DFT results

We ran transition-state theory on optB88-vdW//r2SCAN+rVV10 (no better than guessing on published processes) on the initial uptake of tetrakis(dimethylamido)hafnium after the inhibitor (dimethylamino)trimethylsilane (100 Pa; a full layer wherever it stays) on disordered RuO2 layer on Ru(0001), with 3.8 OH per nm² (a model of ruthenium's native oxide) versus amorphous HfO2 with 6.7 OH per nm² (10 Pa precursor partial pressure) (remark: r2SCAN+rVV10 missed its lab check on sticking probabilities; first steps on ideal surfaces, not a film's selectivity; one patch of a glass that a learned potential made; the limits are for a further step that takes 1 s or no time; this approach missed its lab check on selectivity; uptake on HfO2 is rough; uptake on oxidised Ru is rough) and found that its lower limit of log10 of the uptake rate on oxidised Ru over that on HfO2 at 150 °C is -11.4, its lower limit of log10 of the uptake rate on oxidised Ru over that on HfO2 at 250 °C is -8.8, its upper limit of log10 of the uptake rate on oxidized Ru over that on HfO2 at 150 °C is 1.5 and its upper limit of log10 of the uptake rate on oxidized Ru over that on HfO2 at 250 °C is 1.4.